Simulation summary

Crystal & Symmetry & Theory & max. principal optical refractive index extrapolated to zero photon energy & Single-oscillator energy E$_0$ [eV] \\
\hline
AgZn2GaS4 & I-42m & r2SCAN with the gap of HSE06, with independent particles & 2.36 & 6.4 \\